Calculated properties

crystal; space group; case; functional; remark; result; experiment
cubic Sr3LaFe4O12; Im-3m, cubic; neutral C at an interstitial site, 40 atoms/cell; PBEsol; -; "density of electronic states g(E) within roughly 0.4 eV on either side of the Fermi level 0.364 states/eV per atom; spin polarization around the Fermi energy -49.74 %; largest local spin magnetic moment μ_spin 2.823 Bohr magnetons"; -
CdZn7S8; Pm; As substituting for S (site 6 of 8), 1 in 16; r2SCAN; doubtful; "M_tot per cell 0.333 Bohr magnetons; largest local spin magnetic moment μ_spin 0.109 Bohr magnetons"; -
trigonal Cd3STe2; P3m1, trigonal; neutral S vacancy (site 1 of 2), 48 atoms/cell; HSE03; -; "calculated largest energy gap near the Fermi level 1.123 eV; calculated electronic gap between occupied and empty levels 1.123 eV"; -
NiSb2; Pa-3; -; r2SCAN; -; ΔEf -0.1 eV per atom; NiSb2 (ε, Pnnm): formation enthalpy = -74.1 kJ/mol